DFT results

formula  space group  case  theory  remark  result
AlN (aluminum nitride)  P6_3mc, #186  substitutional Sn on the Al site at a mixed-type threading dislocation with b = a + c, b = (1/3)⟨11-23⟩, u = [0001], gliding on (1-100), lowest-energy core of those found, linear defect density 1/(10.0 Å)  r²SCAN  -  shortest interatomic distance to Sn at the core in charge state -1 2.16 Å; Löwdin charge on Sn at the dislocation core in charge state -1 1.03 e; core-centre distance of the minimum-energy site, charge -1 3.7 Å; percentage excess in Voronoi volume, in the pristine core, at its preferred site in charge state -1 15.1 %
an extra Sn atom in amorphous ZrO2  -  charge +3, mean over cells' lowest sites  r²SCAN  this method missed its lab check; a learned potential made the glass  first-neighbour distance of the Sn atom 2.06 Å